Simulation summary

We ran revTPSS on tetragonal VScYAsO8 (I-4m2) and found that its CBM effective mass is 2.38 m₀.